hybrid DFT (HSE06) predicts that RbTl5Cl6 (rubidium thallium chloride) [C2/m] has a calculated lowest direct bandgap of 3.59 eV, a calculated band gap with SOC of 3.34 eV and a calculated lowest direct bandgap including spin-orbit interaction of 3.35 eV.
DFT (r2SCAN) predicts that YAg2F6 (yttrium silver fluoride) [Immm] has an average silver spin moment with its induced spin polarisation included of 0.50 Bohr magnetons.
DFT (r2SCAN) gives intermetallic Sc5MgAu6 [Immm] a lightness in the CIE L*a*b* color space of 69, a redness (a*) of 9, a yellowness (b*) of 12 and a metric chroma C*ab of 15.
r²SCAN+rVV10 predicts that Ba2YGeTe5 [Cmc21] has a Ba 5d projected DOS at the Fermi level (states/eV per Ba atom) of 0.014, an Y 4d projected DOS at the Fermi level (states/eV per Y atom) of 0.040, a Ge 4s projected DOS at the Fermi level (states/eV per Ge atom) of 0.13, a Ge 4p projected DOS at the Fermi level (states/eV per Ge atom) of 0.045, a Te 5s projected DOS at the Fermi level (states/eV per Te atom) of 0.003 and a Te 5p projected DOS at the Fermi level (states/eV per Te atom) of 0.061.